First-principles data

- amorphous InGaZnO4 capped with amorphous HfO2, Hf atom (bonded to 8 O at 2.09 to 2.75 Å; 1.8 Å from the defect's centre; 1.2 Å into the amorphous HfO2 from the interface) at an O vacancy (charge +2; 1.9 Å into the amorphous HfO2 from the interface) in a stack: HSE (remark: one small model of the interface; includes a wider rearrangement of the stack; atoms move off their sites; the defect has rebonded away from its first site) IAO partial charge on Hf in the ground state 1.58 e
- amorphous In3GaZn2O8 capped with amorphous HfO2, Hf atom (bonded to 6 O at 2.05 to 2.14 Å; 2.3 Å from the defect's centre; 1.2 Å into the amorphous HfO2 from the interface) at an O vacancy (charge +2; 0.7 Å into the amorphous In3GaZn2O8 from the interface) in a stack: HSE (remark: one small model of the interface) IAO partial charge on Hf in the ground state 1.52 e